VSbO₅ in P1̄, #2 by r2SCAN => calculated lowest direct bandgap 2.46 eV
LiAlSnSiN₄ in I4̄, #82 by HSE06 => calculated lowest direct bandgap 3.80 eV
thallium gallium telluride in I4/mcm, #140 by HSE06 => calculated lowest direct bandgap 0.92 eV
NdTeF in P4/nmm by r²SCAN+rVV10 (remark: 4f levels left out) => calculated lowest direct bandgap 0.80 eV